Compound; Space group; Case; Theory; Remark; Surface energy [J/m²]
Sc2Ti2Ge2N; I4/mmm; (100) surface, 4.0 Å film; DFT (LDA); doubtful: it includes the strain energy of another functional's geometry; 1.87
WPd4(001); I4/m, tetragonal; 9.6 Å thick layer; PET-OMat-S (machine-learned potential); -; 2.04